KCoFeO4 (space group I-4) by r2SCAN => average volume per atom 17.2 Å³/atom
Ca3Ir8B6 (space group Fmmm) by r2SCAN => average volume per atom 13.6 Å³/atom
Ni2LiNaF6 (space group R3, no. 146) by r²SCAN+U => average volume per atom 10.9 Å³/atom
VThO3 (space group Pnma, no. 62) by r²SCAN+U => average volume per atom 12.7 Å³/atom